DFT results

Compound; Symmetry; Functional; V/N [Å³/atom]
Y3AgPd8Bi4; I4/mmm; DFT (PBEsol); 19.8